Computed values

| crystal | symmetry | case | functional | remark | ω_max(Γ) [cm-1] |
|---|---|---|---|---|---|
| In2AlAsSb2 | Imm2 | -4.5% biaxial strain in the (001) plane, other dimensions held | LDA | without LO-TO splitting | 356 |
| Ti2Si3C5 | P3m1 | at 5 GPa | PBEsol | without LO-TO splitting | 874 |
| SnSe | - | nanosheet | LDA | without LO-TO splitting | 198 |
| Hg2ZnS2Se | P3m1 | -1% uniaxial strain along [1-100] | PBE | without LO-TO splitting | 273 |